Computed values

Compound, Space group, Case, Method, Remark, Result
AlGaLa, P63/mmc, "substitutional Ge on the Al site, 1 in 8", r²SCAN, -, ΔE_sub -0.7 eV
CoMo2Ni, I4/mmm, "neutral antisite Mo on the Co sublattice, 32-atom cell, from the pure elements", r2SCAN+rVV10, doubtful: it includes the strain energy of another functional's geometry, defect formation enthalpy ΔH_f 0.6 eV